Simulation summary

Task: estimate the an optimally tuned hybrid (PBE-based) result for MgZnSe2 (Pmn21).
Answer: short-range HFX fraction α_SR (tuned) 41.6 % and spread of the Wannier function used for tuning 2.24 Å²

Task: estimate the r2SCAN result for Ta₅B₂P (I4/mcm, #140).
Answer: magnetic moment per atom 0.00 μB per atom

Task: estimate the the study of doping limits (r2SCAN+rVV10, against HSE06's band edges) result for Ga₂TeSe (P6̄m2, #187).
Answer: p-type Fermi-level pinning energy above the valence-band maximum -0.84 eV

Q: What does HSE06 give for K₂TeOF₄ (Cmcm, #63)?
A: The theoretical minimum direct energy gap is 6.55 eV and the theoretical band gap including spin-orbit coupling is 6.36 eV.

Task: estimate the HSE06 result for BaMg₂Ga₂N₄ (Cm, #8).
Answer: theoretical minimum direct energy gap 3.20 eV

Task: estimate the r2SCAN result for Cu₁₆Zn₇NiSn₈Se₂₄S₈ (P1, #1).
Answer: shear modulus 27 GPa and elastic modulus (E) 71 GPa

Task: estimate the r2SCAN result for the (001) surface of Ta5Pd2 (I4/mmm) (remark: on (001), C next to Pd, H to Pd and Ta).
Answer: DFT-r2SCAN energy of side-by-side CH₄ dissociation products 0.52 eV

Q: What does r2SCAN give for a (0001)-oriented surface of Sr₇CdAl₁₂O₂₄Se₂ (R3m, #160) (remark: may be polar)?
A: The E_surf is 1.34 J m-2.

Task: estimate the r2SCAN result for the (211) surface of Zr3AlC4 (Pm-3m).
Answer: E_surf 1.75 J m-2

Q: What does LDA give for Sc2AsS (R-3m)?
A: The K_0 is 107 GPa.

Task: estimate the r2SCAN result for Ta₂O₅ (Pmmn, #59).
Answer: particle elongation (Gibbs–Wulff construction) 1.32, flatness of the equilibrium crystal shape 1.15, proportion of the equilibrium particle surface occupied by the dominant facet type 36 %, average surface energy γ_avg of the Wulff particle 0.902 J m-2, E_form (5 nm NP) -2.970 eV/atom and sphericity of the equilibrium crystal shape 0.88

Task: estimate the r2SCAN result for NbPO4 (C2/c).
Answer: volume 11.1 A^3/atom